DFT results

1. ordered Zr$_{3}$In$_{0.75}$Ga$_{0.25}$ (space group P4/mmm, No. 123), neutral In vacancy (V$_{In}$) (site 2 of 2), 32-atom cell: DFT-LDA density of states within about 0.4 eV of the Fermi energy 1.029 states/eV per atom